DFT-LDA gives the Pd3NiCu2 (110) surface (P4/mmm, #123) (t_film = 8.3 Å) a work function of 5.4 eV.
HSE06 hybrid DFT gives the (110) surface of TiPtAu (I4mm) (9.4 Å film) a work function of 4.8 eV.
r2SCAN+SOC gives the LaPtAlSi2 (100) surface (I4mm, #107) (t_film = 10.9 Å) a work function of 3.8 eV.
BEEF-vdW predicts that the Ti5GeSb2 (101) surface (I4/mcm, #140) (t_film = 11.5 Å) has a work function of 4.1 eV.